DFT results

Formula; Space group; Case; Functional; Remark; Result; measured
TiPdIrAu; I-4m2; -; DFT (PBEsol); -; "density of states within about 0.2 eV of the Fermi energy 0.472 states/eV per atom; average Fermi velocity 4.383 10⁵ m/s; modulus of rigidity (Hill average) 88.53 GPa; E_VRH 235.5 GPa; elastic stiffness c11 283.7 GPa; elastic stiffness c12 205.6 GPa"; -
Cs3AgBr2; I4/mmm; -; DFT (r2SCAN); without LO-TO splitting; highest phonon wavenumber at q = 0 (without LO–TO splitting) 72 1/cm; -
InAgMgSe₃; Cm; -; revTPSS; doubtful: it includes the strain energy of another functional's geometry; formation energy -0.64 eV atom⁻¹; -
PdCu3; Cmcm; -; DFT (PBEsol); -; formation energy -0.05 eV atom⁻¹; -
ordered Zn₀.₅Hg₀.₅Te; Pmn2₁; pressurized to 1 GPa; DFT (r2SCAN); -; atomic volume 31.1 Å^3/atom; -
zinc-blende GaN; F-43m; at 4 GPa; DFT (r2SCAN); -; "unit-cell edge length a 4.477 Å; density ρ 6.198 g/cc; ⟨d_NN⟩ 1.939 Å; shortest Ga nearest-neighbour distance 1.939 Å; distance from Ga to its farthest first-shell neighbor 1.939 Å; volume change -1.938 %"; "GaN (cubic, F-43m) at ambient pressure: a = 4.52 Å (300 K); GaN (zincblende, F-43m) at ambient pressure: density 6.095 g/cm³"
Rb2LiBi; Cmcm; -; DFT (r2SCAN); doubtful; hole effective mass m_h* harmonically averaged over directions 2.504 m_e; -
ZnNiPtHf; F-43m; +1% equibiaxial strain in (111); hybrid DFT (HSE06); -; lowest zone-center optical phonon frequency (negative if imaginary) 92.02 1/cm; -
Cd4SeSPo2; I-4; -; DFT (PBEsol); without LO-TO splitting; highest phonon wavenumber at q = 0 (without LO–TO splitting) 256 1/cm; -
TaNbMo6; Amm2; -; PET-OMAD-S (machine-learned potential); -; "modulus of rigidity (Hill average) 81.94 GPa; E_VRH 220.4 GPa; Voigt-Reuss-Hill Poisson ratio ν_VRH 0.345; aggregate compressional wave velocity V_P 5.568 km/s; polycrystalline transverse sound velocity 2.710 km/s; θ_D from elastic constants 361.2 K"; -
Be2Cd3Se5; R3m; on the lattice of Be2Zn3Se5; DD-r2SCANH; -; calculated minimum direct energy gap 2.746 eV; -
Ga₂Ag₆Ca₃Sr; R3m; -; optB88-vdW; -; formation energy -0.37 eV atom⁻¹; -
NiAs-type niobium monosulfide; -; ε_[1-100] = +2%, uniaxial; hybrid DFT (HSE06); -; lowest zone-center optical phonon frequency (negative if imaginary) 147.7 1/cm; -
Mg₂BaH₆; P4/mmm; -; LAK; -; formation energy -0.41 eV atom⁻¹; -
AlHg₂AgSe₄; I-42m; -; DFT (r2SCAN); doubtful: two programs disagree under PBEsol; "orientation-averaged phonon thermal conductivity at 300 K 0.473 W/(m K); lattice thermal conductivity κ_⊥ (normal to c) at 300 K 0.506 W/(m K); κ_L along the c axis at 300 K 0.406 W/(m K); average κ_L at 300 K (isotopically pure) 0.473 W/(m K)"; -
AlNiPtMg; F-43m; -; PET-OMat-S (machine-learned potential); -; formation energy -0.70 eV atom⁻¹; -